Computed values

[PBEsol at r2SCAN's lattice] C in Fd-3m, Al on C's site next to B on C's site, charge +1, nearly C3v symmetry: average B–C bond length over 3 bonds to the defect B = 1.523 angstrom